Within PET-MAD-S 1.6 (machine-learned potential), HfZr3Pd4Cu4In4 (P-43m) is found to have a transverse speed of sound in a polycrystal of 2.243 km/s and an elastic Debye temperature of 291.0 K.
In3AlP2As2 (Amm2) was studied in DFT-PBEsol, where its calculated widest gap near the Fermi level equals 0.507 eV and its calculated gap between filled and empty levels equals 0.507 eV.
Within DFT-HSE06, a neutral Ti-on-La antisite in LaYTiO5 (P1) (32-atom cell) is found to have a calculated widest gap near the Fermi level of 3.154 eV, a calculated gap between filled and empty levels of 1.906 eV, a net spin moment of the cell of 1 μB and a largest spin moment on one atom of 0.711 μB.
Within rev-vdW-DF2, a nanosheet of TeS2 (C2) (thickness 1 layer) (remark: doubtful: it relaxed to a cell whose proportions differ from the given one's by over 8%) is found to have an electron affinity of 4.13 eV.